We ran r2SCAN+rVV10 on MnI2·2H2O (space group Cm, monoclinic) and found that its magnetic moment per atom is 0.00 μB per atom. We ran RPBE against the same mixture on the Ti-Rh-Ir-Bi compound Ti2RhIrBi2 (space group P-4m2, tetragonal) (compare: mixture) and found that its RPBE energy relative to the mixture of competing phases is 67 meV atom⁻¹. We ran r²SCAN on ThMn2AlGe (thorium manganese aluminum germanide) (space group I4mm, tetragonal) and found that its calculated band gap is 0.00 eV. We ran DFT-LDA on mercury titanate (space group R-3c, rhombohedral) and found that its calculated band gap is 1.54 eV. We ran r²SCAN on CsKTc2N4 (cesium potassium technetium nitride) (space group I-4, tetragonal) and found that its magnetic moment per atom is 0.00 μB per atom. When LiMn3CrO8 (lithium manganese chromium oxide) (space group R3m, rhombohedral) is calculated with PBEsol+DMFT at 600 K, paramagnetic, the largest DMFT instantaneous local moment m_inst along the spin quantisation axis is 3.15 μ_B, the largest screened local moment along one axis from paramagnetic DMFT is 3.0 μ_B and the Eg (DMFT, paramagnetic) is 2.2 eV. When CaZnGe (space group P-6m2) is calculated with r²SCAN, the theoretical density is 4.52 g/cm3, the energy above the lowest-energy combination of other phases is 19 meV atom⁻¹, the cohesion energy is 3.08 eV atom⁻¹ and the DOS at the Fermi level is 0.27 per eV per atom. We ran r2SCAN+rVV10 on Li4GdAs2 (lithium gadolinium arsenide) (space group R-3m, rhombohedral) and found that its bulk modulus is 51 GPa. We ran r2SCAN+U+rVV10 fit to orders on RbVF3 (space group Pm-3m) and found that its magnon bandwidth from energy mapping is 23 meV, its Curie-Weiss temperature from energy mapping is -137 K and its magnon velocity from energy mapping is 8.5 km s⁻¹. Measurements on it find a Curie-Weiss temperature of -190 K (cubic perovskite, magnetic susceptibility). We ran r²SCAN on V2CoB6 (vanadium cobalt boride) (space group P6/mmm, hexagonal) and found that its magnetic moment per atom is 0.00 μB per atom. We ran GGA-PBE on Y2CoMnO6 (space group P21/c) and found that its magnetic moment per atom is 0.00 μB per atom. We ran r2SCAN+rVV10 on Tl2P2S6 (space group Immm) and found that its calculated band gap is 1.93 eV.